Computed values

[DFT-r2SCAN] orthorhombic Pd4SrB (No. 62): palladium 4d occupation number per atom = 9.3, palladium 4d band centre (filled states only, Fermi level at zero) = -3.00 eV, boron 2p occupation number per atom = 2.3, boron 2p band centre (filled states only, Fermi level at zero) = -4.55 eV
[r2SCAN+rVV10] monoclinic PbSrK2Cl6 (No. 14): potassium 3p occupation number per atom = 6.0, occupied K 3p band centre relative to the VBM = -11.69 eV, lead 6s occupation number per atom = 2.0, occupied Pb 6s band centre relative to the VBM = -5.57 eV, lead 6p occupation number per atom = 1.2, chlorine 3p occupation number per atom = 5.7
[DFT-r2SCAN] cubic CoSbTe (No. 198): cobalt 3d occupation number per atom = 8.0, occupied Co 3d band centre relative to the VBM = -1.32 eV, antimony 5s occupation number per atom = 1.7, occupied Sb 5s band centre relative to the VBM = -8.93 eV, antimony 5p occupation number per atom = 3.3, occupied Sb 5p band centre relative to the VBM = -2.96 eV
[DFT-r2SCAN] tetragonal Ir4Y2GeSi3 (No. 115): yttrium 4d occupation number per atom = 2.1, yttrium 4d band centre (filled states only, Fermi level at zero) = -2.96 eV, iridium 5d occupation number per atom = 8.1, iridium 5d band centre (filled states only, Fermi level at zero) = -3.45 eV, germanium 4s occupation number per atom = 1.3, germanium 4s band centre (filled states only, Fermi level at zero) = -9.82 eV
[r2SCAN+rVV10] monoclinic Y4GeBiTe2 (No. 10): yttrium 4d occupation number per atom = 2.0, germanium 4s occupation number per atom = 1.4, germanium 4s band centre (filled states only, Fermi level at zero) = -8.42 eV, germanium 4p occupation number per atom = 3.3, germanium 4p band centre (filled states only, Fermi level at zero) = -1.99 eV, bismuth 6s occupation number per atom = 1.6
[r2SCAN+rVV10] triclinic C9H13Cl2CuN3 (No. 2): nitrogen 2p occupation number per atom = 3.6, occupied N 2p band centre relative to the VBM = -5.38 eV, hydrogen 1s occupation number per atom = 0.6, occupied H 1s band centre relative to the VBM = -6.02 eV, copper 3d occupation number per atom = 9.3, occupied Cu 3d band centre relative to the VBM = -2.27 eV
[DFT-r2SCAN] Sr5In4 (C2/m): indium 5s occupation number per atom = 1.5, indium 5s band centre (filled states only, Fermi level at zero) = -5.12 eV, indium 5p occupation number per atom = 3.0, indium 5p band centre (filled states only, Fermi level at zero) = -1.14 eV
[DFT-r2SCAN] hexagonal Sn2Al3AuLa3 (No. 189): aluminum 3p occupation number per atom = 2.1, aluminum 3p band centre (filled states only, Fermi level at zero) = -3.01 eV, tin 5s occupation number per atom = 1.3, tin 5s band centre (filled states only, Fermi level at zero) = -7.48 eV, tin 5p occupation number per atom = 2.7, tin 5p band centre (filled states only, Fermi level at zero) = -2.26 eV
[DFT-r2SCAN] tetragonal Sc4CSb2 (No. 139): antimony 5p occupation number per atom = 4.0, antimony 5p band centre (filled states only, Fermi level at zero) = -3.40 eV
[r2SCAN+rVV10] Ir3AuBi8 (R-3): iridium 5d occupation number per atom = 8.2, iridium 5d band centre (filled states only, Fermi level at zero) = -2.40 eV, gold 5d occupation number per atom = 9.6, gold 5d band centre (filled states only, Fermi level at zero) = -4.83 eV, bismuth 6s occupation number per atom = 1.8, bismuth 6s band centre (filled states only, Fermi level at zero) = -10.93 eV
[r2SCAN+rVV10] tetragonal CdLiFrTe2 (No. 119): cadmium 4d occupation number per atom = 10, occupied Cd 4d band centre relative to the VBM = -8.15 eV, tellurium 5s occupation number per atom = 1.8, occupied Te 5s band centre relative to the VBM = -10.15 eV, tellurium 5p occupation number per atom = 5.2, occupied Te 5p band centre relative to the VBM = -1.37 eV
[DFT-r2SCAN] tetragonal AuPt12Sb3 (No. 123): antimony 5p occupation number per atom = 3.0, antimony 5p band centre (filled states only, Fermi level at zero) = -5.99 eV